Task: estimate the rev-vdW-DF2 result for an ordered monolayer of the carboxylic acid C19H38O2 (R-COOH → RCOO* + ½ H2, R = octadecyl) on pristine Cu(100) (coverage 3.94 molecules nm⁻², 1 per surface cell) (remark: not checked against measurements).
Answer: reaction energy per molecule relative to the uncoated surface and gas-phase molecules (negative = favorable) -2.41 eV, area-normalised energy of reaction between the uncoated substrate and the vapour (negative when exothermic) -9.5 eV/nm² and bare-surface work function Φ_0 4.82 eV